formula  theory  remark  harmonic heat capacity at 100 K [kJ/(kg K)]  harmonic heat capacity at 150 K [kJ/(kg K)]  harmonic heat capacity at 200 K [kJ/(kg K)]  harmonic heat capacity at 250 K [kJ/(kg K)]  harmonic heat capacity at 300 K [kJ/(kg K)]  harmonic heat capacity at 400 K [kJ/(kg K)]
melt-quenched amorphous Si53N30H17 (2.178 g/cm3)  r²SCAN+rVV10  a learned potential made the glass  0.245  0.413  0.558  0.677  0.774  0.914